monoclinic Cd2In6Sn2AsP9 (space group P2), (22-1) slab / r2SCAN+rVV10 / surface energy 0.8 J m⁻²
TiNbAl2 (space group P4/mmm) / DFT-PBEsol / shear modulus 57 GPa / E 151 GPa